{"compound": "cubic VCoSb", "space_group": "F-43m, no. 216", "system": "at 2.5 GPa", "method": "LDA", "density of electronic states g(E) within roughly 0.2 eV on either side of the Fermi level [states/eV per atom]": 1.274, "⟨vF⟩ [10⁵ m/s]": 1.198, "degree of spin polarisation around EF [%]": 89.12, "largest local magnetic moment (spin contribution) [μ_B]": 0.927}
{"compound": "YbNi4Cd", "space_group": "F-43m", "system": "-3% biaxial strain in the (111) plane, other dimensions held", "method": "PBEsol", "density of electronic states g(E) within roughly 0.2 eV on either side of the Fermi level [states/eV per atom]": 2.539, "E(ε) − E(0) [meV per atom]": 29.15, "average in-plane stress (tensile positive) [GPa]": -12.49}
{"compound": "tetragonal YTiPt", "space_group": "P4/nmm, no. 129", "system": "on the lattice of YScPt", "method": "rSCAN", "density of electronic states g(E) within roughly 0.2 eV on either side of the Fermi level [states/eV per atom]": 1.061}
{"compound": "tetragonal TiPt6Pd", "space_group": "P4/mmm, no. 123", "system": "at 15 GPa", "method": "r2SCAN", "density of electronic states g(E) within roughly 0.2 eV on either side of the Fermi level [states/eV per atom]": 0.809}